Compound, Space group, Theory, Result
YGaAl2N4, "Cm, #8", AM05, conduction-band effective mass 0.24 mₑ
Sn2SSe, "P4/nmm, #129", DFT-LDA, E_f -0.4 eV per atom